Compound  Theory  Remark  Reaction energy E_rxn, non-interacting separate adsorbates [eV]
reaction cyclo[CH2CH2CH2CH2CH]* → cyclo[CH2CH2CH2CHCH]* + H* on Si-terminated ZrSi2(021) (axes c < a < b)  rev-vdW-DF2  not checked against measurements  0.07